{"compound": "bare Ru(0001)", "system": "ordered monolayer of the thiol C6HF5S (R-SH → RS* + ½ H2, R = pentafluorophenyl), 3.97 molecules per nm², 2 per cell", "method": "rev-vdW-DF2", "remark": "this kind of calculation missed its lab check; such tilts were far too large", "mean tilt of the tails from the surface normal [degrees]": 2}